[MACE-MPA-0 (machine-learned potential)] FeCoCuPb [F-43m, no. 216]: second-order elastic constant C11 = 106.8 GPa, second-order elastic constant C12 = 128.3 GPa, second-order elastic constant C44 = 19.72 GPa
[GGA-PBE] BiScN2 [C2/m]: crystal density = 8.145 g/cc, mean nearest-neighbour distance = 2.279 Å, lattice parameter a = 11.30 Å, b = 3.403 Å, lattice parameter c = 6.098 Å, lattice parameter β (conventional cell) = 101.3 degrees